{"compound": "MgZnSi", "space_group": "F-43m", "method": "PBEsol", "formation energy [eV atom⁻¹]": 0.01}
{"compound": "Ca3Au2", "space_group": "P-3m1", "method": "PBEsol", "formation energy [eV atom⁻¹]": -0.63}
{"compound": "Ag2CdZrSe2Te2", "space_group": "Fmm2", "method": "PET-OMAD-S (machine-learned potential)", "formation energy [eV atom⁻¹]": -0.40}
{"compound": "Cd2Zn2STe2Se", "space_group": "Pm", "method": "LDA", "remark": "doubtful: it includes the strain energy of another functional's geometry", "formation energy [eV atom⁻¹]": -0.46}
{"compound": "Ba2SrNBi", "space_group": "P4/mmm", "method": "PET-MAD-S 1.6+D3(BJ) (machine-learned potential)", "formation energy [eV atom⁻¹]": -1.06}
{"compound": "La3InCu4O8", "space_group": "R-3m", "method": "TM", "remark": "doubtful: it includes the strain energy of another functional's geometry", "formation energy [eV atom⁻¹]": -1.95}
{"compound": "Cd2Zn3O5", "space_group": "Cm", "method": "r2SCAN", "formation energy [eV atom⁻¹]": -1.43}
{"compound": "silver indium sulfide (AgInS2)", "space_group": "P-4m2", "method": "HSE06", "formation energy [eV atom⁻¹]": -0.54}
{"compound": "ScAlSi", "space_group": "I4/mmm", "method": "PBEsol", "formation energy [eV atom⁻¹]": -0.62}
{"compound": "Pb4SSe2Te", "space_group": "P2/m", "method": "PBEsol", "formation energy [eV atom⁻¹]": -0.48}
{"compound": "In6NPSb4", "space_group": "Pmm2", "method": "LDA", "remark": "doubtful: it includes the strain energy of another functional's geometry", "formation energy [eV atom⁻¹]": -0.01}
{"compound": "Zr2InC MAX phase", "space_group": "P63/mmc", "method": "HSE06", "remark": "doubtful: it includes the strain energy of another functional's geometry", "formation energy [eV atom⁻¹]": -0.86}
{"compound": "ZnNiP", "space_group": "P4/nmm", "method": "PBEsol", "formation energy [eV atom⁻¹]": -0.37}
{"compound": "Ba2CuPtGe6", "space_group": "Amm2", "method": "MACE-MPA-0 (machine-learned potential)", "formation energy [eV atom⁻¹]": -0.49}
{"compound": "Pt5PdSi3", "space_group": "Amm2", "method": "LDA", "remark": "doubtful: it includes the strain energy of another functional's geometry", "formation energy [eV atom⁻¹]": -0.67}
{"compound": "VMo2Mn", "space_group": "F-43m", "method": "HSE06", "formation energy [eV atom⁻¹]": 0.37}